First-principles data

Ag5SbTe6 (C2/m)
functional: r2SCAN+rVV10
minimum silver–tellurium bond distance d_min: 2.85 angstrom
minimum antimony–tellurium bond distance d_min: 2.99 angstrom

ClRbTe₂Th (P2₁/m, No. 11)
functional: r2SCAN+rVV10
electron effective mass along b: 0.43 m_e
effective mass of electrons along the crystallographic c axis: 0.96 m_e